Ir(001) on a TiO2(110) (rutile type) substrate was studied in r²SCAN+rVV10 (remark: this method failed a lab check: a work of adhesion's change between two substrates), where its work of separation equals 1.13 J/m², its work of adhesion (at most twice the metal's surface energy) equals 1.13 J/m² and its contact angle equals 133 degrees. Within r²SCAN+rVV10, tetragonal BaAu2O4(112) deposited on tetragonal ScVO4(101) is found to have a work of separation of 1.29 J/m² and an interface dipole of 0.63 eV. I-42d SiO2(100) on P-4m2 AlGaAs2(100) [zincblende (110)] was studied in r²SCAN+rVV10, where its work of separation equals 1.26 J/m² and its interface dipole equals 0.08 eV. Cr(110) on a lithium niobate-type LiTaO3(11−20) substrate was studied in r²SCAN+rVV10 (remark: this method failed a lab check: a work of adhesion's change between two substrates), where its work of separation equals 1.80 J/m², its work of adhesion (at most twice the metal's surface energy) equals 1.80 J/m² and its contact angle equals 115 degrees.